First-principles data

## normal-density amorphous SiO₂ generated by bond switching, one N2 molecule, at the top of the barrier for crossing a ring of 7 Si and 7 O at one periodic cell's bottleneck, centred 2.38 Å from the nearest atom of the undisturbed structure, closest gas–glass contact N–O 2.53 Å
r²SCAN+rVV10 results
remark: the glass is a bond-switching model
net molecular charge (Bader): -0.03 e
internuclear distance of the molecule's bond: 1.113 Å
greatest distance moved by any atom of the glass: 0.23 Å
E_strain (glass): 0.23 eV